Computed values

a single Cu adatom on Cu(111) with Mn in a quarter of its top layer
functional: transition-state theory on RPBE with PBEsol's prefactor
remark: not checked against measurements; the added element's arrangement is assumed
hopping rate per path in the easiest direction at 25 °C: 3.5e+08 s⁻¹
hopping rate per path in the easiest direction at 100 °C: 2e+09 s⁻¹
hopping rate per path in the easiest direction at 250 °C: 1.5e+10 s⁻¹
hopping rate per path in the easiest direction at 400 °C: 4.5e+10 s⁻¹

isolated Sn adatom on Mo(110)
functional: transition-state theory on PBEsol with r²SCAN+rVV10's prefactor
remark: the same calculation in r2SCAN+rVV10 missed its lab check on barriers
hopping rate per path in the easiest direction at 25 °C: 130000 s⁻¹
hopping rate per path in the easiest direction at 100 °C: 3.6e+06 s⁻¹
hopping rate per path in the easiest direction at 250 °C: 1.6e+08 s⁻¹
hopping rate per path in the easiest direction at 400 °C: 1.3e+09 s⁻¹

one Nb atom adsorbed on two epitaxial Nb monolayers constrained to the in-plane lattice of their W(110) substrate
functional: transition-state theory on RPBE with r²SCAN+rVV10's prefactor
remark: not checked against measurements; functionals disagree on its spin; the added element's arrangement is assumed; only a scale, as the barrier is under 3 kT
hopping rate per path in the easiest direction at 400 °C: 8.9e+10 s⁻¹

single molybdenum adatom on Ru(0001) whose surface layer is a quarter Ge
functional: transition-state theory on PBEsol
remark: not checked against measurements; the added element's arrangement is assumed
hopping rate per path in the easiest direction at 25 °C: 150 s⁻¹
hopping rate per path in the easiest direction at 100 °C: 18000 s⁻¹
hopping rate per path in the easiest direction at 250 °C: 4.1e+06 s⁻¹
hopping rate per path in the easiest direction at 400 °C: 8.3e+07 s⁻¹

C/AlN(101̄0) (single adatom, bare surface)
functional: transition-state theory on PBEsol with r²SCAN+rVV10's prefactor
remark: the same calculation in r2SCAN+rVV10 missed its lab check on barriers
hopping rate per path in the easiest direction at 25 °C: 6.6e-20 s⁻¹
hopping rate per path in the easiest direction at 100 °C: 2e-13 s⁻¹
hopping rate per path in the easiest direction at 250 °C: 5e-06 s⁻¹
hopping rate per path in the easiest direction at 400 °C: 0.066 s⁻¹

a single Ru adatom on diamond(111), with one H on each top C atom
functional: transition-state theory on HSE06//r²SCAN+rVV10
remark: the same calculation in r2SCAN+rVV10 missed its lab check on barriers; it has partly or wholly broken a bond of the surface; assumes that the spin changes freely along the path; the prefactor is assumed, and may be tenfold off
hopping rate per path in the easiest direction at 25 °C: 0.013 s⁻¹
hopping rate per path in the easiest direction at 100 °C: 14 s⁻¹
hopping rate per path in the easiest direction at 250 °C: 46000 s⁻¹
hopping rate per path in the easiest direction at 400 °C: 4.4e+06 s⁻¹

a single Cu adatom on Co(0001) with W in a quarter of its top layer
functional: transition-state theory on RPBE
remark: not checked against measurements; the added element's arrangement is assumed
hopping rate per path in the easiest direction at 25 °C: 1.6e+09 s⁻¹
hopping rate per path in the easiest direction at 100 °C: 6.4e+09 s⁻¹
hopping rate per path in the easiest direction at 250 °C: 3.1e+10 s⁻¹
hopping rate per path in the easiest direction at 400 °C: 7.4e+10 s⁻¹

isolated N adatom on Ni(111)
functional: transition-state theory on RPBE
remark: the same calculation in r2SCAN+rVV10 missed its lab check on barriers
hopping rate per path in the easiest direction at 25 °C: 11000 s⁻¹
hopping rate per path in the easiest direction at 100 °C: 720000 s⁻¹
hopping rate per path in the easiest direction at 250 °C: 8.4e+07 s⁻¹
hopping rate per path in the easiest direction at 400 °C: 1.2e+09 s⁻¹

single Mo adatom on a monolayer of Mo adopting the in-plane lattice of Ta(110)
functional: transition-state theory on PBEsol with r²SCAN+rVV10's prefactor
remark: not checked against measurements; the added element's arrangement is assumed
hopping rate per path in the easiest direction at 25 °C: 3.2 s⁻¹
hopping rate per path in the easiest direction at 100 °C: 710 s⁻¹
hopping rate per path in the easiest direction at 250 °C: 330000 s⁻¹
hopping rate per path in the easiest direction at 400 °C: 1e+07 s⁻¹

single Ni atom adsorbed on Si(111) with a monolayer of H (one atop each top-layer Si atom)
functional: transition-state theory on PBEsol
remark: the same calculation in r2SCAN+rVV10 missed its lab check on barriers; the adatom is metastable, as it's lower once it enters or rearranges the surface; it lies within the top layers, so is no ordinary adatom; the prefactor is assumed, and may be tenfold off
hopping rate per path in the easiest direction at 25 °C: 2.7e+11 s⁻¹

single In adatom on 1L-MoS₂
functional: transition-state theory on r²SCAN+rVV10
remark: this method missed its lab check on barriers; the saddle is unconfirmed; may depend on the cell and k-mesh
hopping rate per path in the easiest direction at 25 °C: 2.7e+10 s⁻¹
hopping rate per path in the easiest direction at 100 °C: 6.4e+10 s⁻¹

a single Co adatom on monolayer MoTe2
functional: transition-state theory on r²SCAN+rVV10
remark: this method missed its lab check on barriers; the adatom is metastable, as it's lower once it enters or rearranges the surface; assumes that the spin changes freely along the path
hopping rate per path in the easiest direction at 25 °C: 96 s⁻¹
hopping rate per path in the easiest direction at 100 °C: 17000 s⁻¹
hopping rate per path in the easiest direction at 250 °C: 6.4e+06 s⁻¹
hopping rate per path in the easiest direction at 400 °C: 1.7e+08 s⁻¹

isolated Ru atom adsorbed on Ir(111) covered by two pseudomorphic Rh overlayers
functional: transition-state theory on PBEsol
remark: not checked against measurements; functionals disagree on its spin; the added element's arrangement is assumed
hopping rate per path in the easiest direction at 25 °C: 1.1e+06 s⁻¹
hopping rate per path in the easiest direction at 100 °C: 2.3e+07 s⁻¹
hopping rate per path in the easiest direction at 250 °C: 7.4e+08 s⁻¹
hopping rate per path in the easiest direction at 400 °C: 5.1e+09 s⁻¹

Os(0001) with a single Os adatom
functional: transition-state theory on PBEsol with r²SCAN+rVV10's prefactor
remark: the same calculation in r2SCAN+rVV10 missed its lab check on barriers
hopping rate per path in the easiest direction at 25 °C: 0.11 s⁻¹
hopping rate per path in the easiest direction at 100 °C: 57 s⁻¹
hopping rate per path in the easiest direction at 250 °C: 71000 s⁻¹
hopping rate per path in the easiest direction at 400 °C: 3.7e+06 s⁻¹

isolated Cu adatom on Pd(111)
functional: transition-state theory on r²SCAN+rVV10 with PBEsol's prefactor
remark: this method missed its lab check on barriers; the slab's magnetism may be an artefact
hopping rate per path in the easiest direction at 25 °C: 1.6e+10 s⁻¹
hopping rate per path in the easiest direction at 100 °C: 4.4e+10 s⁻¹

individual molybdenum atom adsorbed on the (111) surface of rhodium under an equibiaxial compressive strain of 1.5%
functional: transition-state theory on PBEsol
remark: not checked against measurements
hopping rate per path in the easiest direction at 25 °C: 340000 s⁻¹
hopping rate per path in the easiest direction at 100 °C: 8.8e+06 s⁻¹
hopping rate per path in the easiest direction at 250 °C: 3.5e+08 s⁻¹
hopping rate per path in the easiest direction at 400 °C: 2.7e+09 s⁻¹

isolated Cl atom adsorbed on a bare, distorted cubic TaN(100) slab
functional: transition-state theory on r²SCAN+rVV10 with rev-vdW-DF2's prefactor
remark: this method missed its lab check on barriers; the program warned about an electronic state; the slab's magnetism may be an artefact; a soft, vacancy-free slab, unlike the real crystal
hopping rate per path in the easiest direction at 25 °C: 1.7e+06 s⁻¹
hopping rate per path in the easiest direction at 100 °C: 2.9e+07 s⁻¹
hopping rate per path in the easiest direction at 250 °C: 7.4e+08 s⁻¹
hopping rate per path in the easiest direction at 400 °C: 4.5e+09 s⁻¹

single Mo adatom on bare CoSi2(111), ending in a Si-Co-Si trilayer
functional: transition-state theory on r²SCAN+rVV10
remark: this method missed its lab check on barriers
hopping rate per path in the easiest direction at 25 °C: 1.2e-29 s⁻¹
hopping rate per path in the easiest direction at 100 °C: 3.4e-21 s⁻¹
hopping rate per path in the easiest direction at 250 °C: 1.5e-11 s⁻¹
hopping rate per path in the easiest direction at 400 °C: 3.2e-06 s⁻¹

single Ir adatom on clean α-Al₂O₃(0001)
functional: transition-state theory on PBEsol with r²SCAN+rVV10's prefactor
remark: the same calculation in r2SCAN+rVV10 missed its lab check on barriers
hopping rate per path in the easiest direction at 25 °C: 12 s⁻¹
hopping rate per path in the easiest direction at 100 °C: 2600 s⁻¹
hopping rate per path in the easiest direction at 250 °C: 1.2e+06 s⁻¹
hopping rate per path in the easiest direction at 400 °C: 3.5e+07 s⁻¹

lone Cu adatom on Ti-terminated TiN(111) with nothing else adsorbed
functional: transition-state theory on RPBE with rev-vdW-DF2's prefactor
remark: the same calculation in r2SCAN+rVV10 missed its lab check on barriers; the program warned about an electronic state; the slab's magnetism may be an artefact
hopping rate per path in the easiest direction at 25 °C: 3.8e+10 s⁻¹
hopping rate per path in the easiest direction at 100 °C: 8.2e+10 s⁻¹